Simulation summary

formula, space group, system, functional, electron affinity χ [eV]
(100)-oriented Al4Sc2Sr6O15 surface, C2, "O termination above O and Al, from the bulk band edges", HSE06 hybrid DFT, 1.7
(101)-oriented distorted infinite-layer FeCaO2 surface, -, "O termination above Fe, from the bulk band edges", r²SCAN+U, 2.5
(112)-oriented Ag3InP2O8 surface, C2/m, "O termination above O, O and O, from the bulk band edges", r2SCAN meta-GGA, 4.3
(110)-oriented VHfO4 surface, C2/m, "O termination above O and V, from the bulk band edges", r²SCAN+U, 4.3